## NbO2 in C2/m, calculated at 300 K
r²SCAN results
third-order anharmonic force in classically sampled thermal configurations as a percent of the harmonic force: 15
percent 4-phonon contribution to τ⁻¹ of heat-carrying phonons: 5
coherences' conductivity κC as a percentage of total lattice thermal conductivity: 2

## CaMoSbO6 in C2/c
r2SCAN+U results
u_rms(Ca) along a at 298 K: 0.098 Å
root mean square displacement (RMSD) of Ca along the crystallographic b axis at 298 K: 0.102 Å
root mean square atomic displacement (Ca, ∥ c, 298 K): 0.082 Å
u_rms(Mo) along a at 298 K: 0.067 Å
root mean square displacement (RMSD) of Mo along the crystallographic b axis at 298 K: 0.075 Å
root mean square atomic displacement (Mo, ∥ c, 298 K): 0.098 Å